With BEEF-vdW against the same mixture, we obtain for Ca2InS3 [I4/mmm] (compare: mixture) an energy in BEEF-vdW above the mixture of its competing phases of 52 meV per atom.

With r2SCAN, we obtain for Lu$_2$Y$_2$Ge$_3$ [I2$_1$3, #199] a calculated band gap of 0.00 eV.

With r²SCAN+D4, we obtain for ScOCl [Pmmn, #59] a net moment of 0.00 μB per atom.

With r2SCAN, we obtain for La$_3$Pt$_4$ [R-3, #148] a Fermi velocity of 3.24 10⁵ m/s.